Computed values

crystal & symmetry & functional & result & measured \\
\hline
Na$_3$Mn$_2$SbO$_6$ & C2/m & r2SCAN+U & density 4.68 g/cm³; energy above competing phases -32 meV/atom & - \\
Sr3CdTiN4 & P4/nmm & r2SCAN meta-GGA & density 4.98 g/cm³; energy above competing phases 36 meV/atom; cohesive energy 4.38 eV/atom & - \\
AcAgAs2 & #129 & r2SCAN meta-GGA & density 8.26 g/cm³; cohesive energy 3.91 eV/atom; states at Fermi level 0.222 per eV per atom & - \\
K3NaFeCl6 & C2/m & r2SCAN+U+rVV10 & density 2.20 g/cm³; energy above competing phases 62 meV/atom & K3NaFeCl6 (rinneite, R-3c): density = 2.3 g/cm³ \\
breathing pyrochlore LiGaCr$_4$O$_8$ & - & r2SCAN+U & density 4.87 g/cm³; energy above competing phases -26 meV/atom & - \\
RaSr$_2$I$_6$ & P-31m & r2SCAN+rVV10 & density 4.30 g/cm³; energy above competing phases 63 meV/atom; cohesive energy 3.51 eV/atom & - \\
alpha′-aluminum trihydride & - & r2SCAN meta-GGA & density 1.28 g/cm³; energy above competing phases -64 meV/atom; cohesive energy 2.71 eV/atom & AlH3 (R-3c): density = 1.48 g/cm³, cohesive energy = 2.67 eV per atom \\
CaCrO3 & Pnma & r2SCAN meta-GGA & density 4.45 g/cm³; cohesive energy 5.50 eV/atom & - \\
perovskite yttrium orthoscandate & - & r2SCAN meta-GGA & density 4.93 g/cm³; energy above competing phases 15 meV/atom; cohesive energy 7.19 eV/atom & density = 4.931 g/cm³ (perovskite, from unit-cell volume) \\
Na$_4$GeSe$_4$ & P-42$_1$c & DFT (PBE) & density 3.29 g/cm³; energy above competing phases -11 meV/atom; cohesive energy 2.96 eV/atom & - \\
K$_4$CuAlTe$_4$ & I222 & r2SCAN+rVV10 & density 3.66 g/cm³; energy above competing phases 12 meV/atom; cohesive energy 3.13 eV/atom & - \\
YOBr & R-3m & r2SCAN meta-GGA & density 4.74 g/cm³; energy above competing phases 15 meV/atom & - \\